| formula | space group | theory | theoretical band gap [eV] |
|---|---|---|---|
| ZrSeTe | #12 | DFT (LDA) | 0.00 |